Calculated properties

* Zr2S3 (space group P-31c, no. 163): revTPSS DOS within ~0.4 eV of EF 0.444 states/eV per atom